B3LYP-D4/C-PCM run on the intermediate in the aqueous oxidation of the Si-Sn bond of SiH3-SnH3 (a cluster model of SiGeSn) by peracetic acid, 3 further explicit waters, etchant at 1 mol/L, multistep oxidation; at this point: adduct finished: length of the Si–Sn bond to the leaving group = 3.107 Å, new Si–O bond length = 1.777 Å, ∠(new bond, bond to LG) = 165 degrees